Calculated properties

a Si dangling bond backed by two Si and one O near the SiO2/Si0.75Ge0.25(001) interface, with the Si0.75Ge0.25 strained to Si (0.7 Å into the Si0.75Ge0.25 from interface 2, total charge 0, reaction: Si• + HF → Si-F + H) was studied in HSE06 + transition-state theory with a kT/h prefactor (remark: one path at one site in one model; the released atom ends up bonded, not free; not checked against measurements), where its log10(k_forward [s⁻¹]), ZPE included, at 125 °C equals 3.8, its log10(k_forward [s⁻¹]), ZPE included, at 400 °C equals 7.7, its log10 of the backward rate constant in s⁻¹, including ZPE correction, at 125 °C equals -6.8 and its log10 of the backward rate constant in s⁻¹, including ZPE correction, at 400 °C equals 1.5.